PET-OMat-S (machine-learned potential) predicts that TiSiO4 [No. 51] has a cell volume per atom of 20.8 A^3/atom.
PBEsol predicts that the tantalum tungsten molybdenum nitride TaWMoN3 [No. 146] has a cell volume per atom of 10.2 A^3/atom.